DFT results

r²SCAN+rVV10 run on short-circuited CoSi₂(001)/Hf₀.₅Zr₀.₅O₂(001)/CoSi₂(001) capacitor with a ferroelectric Pca2_1 film and Si-terminated electrodes, 8 cation planes thick, ordered alloy, fluorite-type CoSi2 strained to fit the film, abrupt single-domain model, polarization counted from cubic fluorite, with 1/2 O removed and 1/2 N added for each outermost cation at its top interface, at the bottom electrode (remark: this method missed its lab check; the electrode is strained by up to 5.1%; includes any change in the interface's bonding) finished: electron barrier with polarization pointing away from the electrode minus that with it pointing toward the electrode = 0.07 eV, eff. screening length = 0.005 Å
TASK on r²SCAN+rVV10 geometries run on a shorted capacitor of polar (Pca21) Hf0.5Zr0.5O2 (001) between N-ended HfN(111) electrodes, 8 cation planes thick, ordered alloy, rock-salt HfN strained to fit the film, abrupt single-domain model, polarization counted from cubic fluorite (remark: the same calculation in r2SCAN+rVV10 missed its lab check; the electrode is strained by up to 5.3%; an electrode reconstructed; sensitive to spin; includes any change in the interface's bonding) finished: electron barrier with polarization pointing away from the electrode minus that with it pointing toward the electrode = 0.92 eV
r²SCAN+rVV10 run on shorted metal-ferroelectric-metal structure of Pca2_1 ZrO₂(001) with Mo(110) as top and bottom electrodes, 8 cation planes thick, bcc Mo strained to fit the film, abrupt single-domain model, polarization counted from cubic fluorite, with 1/2 O added for each outermost cation at its top interface, at the bottom electrode (remark: this method missed its lab check; includes any change in the interface's bonding) finished: electron barrier with polarization pointing away from the electrode minus that with it pointing toward the electrode = -0.05 eV, eff. screening length = -0.004 Å
TASK on r²SCAN+rVV10 geometries run on short-circuited TiN(111)/Hf₀.₅Zr₀.₅O₂(001)/TiN(111) capacitor with a polar Pca2_1 film and Ti-terminated electrodes, 8 cation planes thick, ordered alloy, rock-salt TiN strained to fit the film, abrupt single-domain model, polarization counted from cubic fluorite, with 1/2 H added for each outermost cation at its top interface, at the top electrode (remark: the same calculation in r2SCAN+rVV10 missed its lab check; includes any change in the interface's bonding) finished: electron barrier with polarization pointing away from the electrode minus that with it pointing toward the electrode = -0.55 eV